First-principles data

Ag2CO3 (C2/m), at 2.5 GPa
functional: r2SCAN
a-axis length: 9.160 Å
b: 5.197 Å
c lattice constant: 6.600 Å
ρ: 6.279 g/cm3
average nearest-neighbor distance: 1.690 Å
minimum first-shell coordination distance d_min of O: 1.292 Å
expt.: Ag2CO3 (P21/m) at ambient pressure: density = 6.08 g/cm³ (298 K)